First-principles data

Task: estimate the r2SCAN on HSE06 geometries result for B on Si's site next to a vacancy of Si in diamond cubic Si [Fd-3m] (charge 0, spin 1/2, about Cs symmetry, nucleus: Si with 4 Si at 2.36 Å, 5.9 Å from the atom with the most spin, mean of 2 alike) (remark: the isotropic part lacks core polarization).
Answer: isotropic hyperfine interaction with the ²⁹Si nucleus -13.5 MHz and anisotropic part b of the silicon-29 hyperfine interaction (where A∥ = a + 2b) -2.09 MHz

Q: What does DD-PBE0 on HSE06 geometries give for copper substituting for silicon in 4H-SiC (4H polytype, charge -1, spin 1, on the hexagonal site of Si, about C3v symmetry, nucleus: Si with 4 C at 1.85 to 1.90 Å, 3.06 Å from the atom with the most spin, mean of 6 alike) (remark: not fully relaxed; the isotropic part lacks core polarization)?
A: The isotropic hyperfine interaction with the ²⁹Si nucleus is 4.32 MHz and the anisotropic part b of the silicon-29 hyperfine interaction (where A∥ = a + 2b) is -0.66 MHz.

Task: estimate the r2SCAN on HSE06 geometries result for the vacancy–hydrogen complex (Vac<sub>N</sub>–H<sub>i</sub>) in beta-Si<sub>3</sub>N<sub>4</sub> (charge -3, spin 1/2, on the N site with 3 Si at a mean 1.74 Å, about Cs symmetry, nucleus: Si with 1 H at 1.57 Å, 3 N at 1.96 to 2.06 Å and 2 Si at 2.38 Å, with the most spin) (remark: the isotropic part lacks core polarization).
Answer: isotropic hyperfine interaction with the ²⁹Si nucleus -803 MHz and anisotropic part b of the silicon-29 hyperfine interaction (where A∥ = a + 2b) -8.39 MHz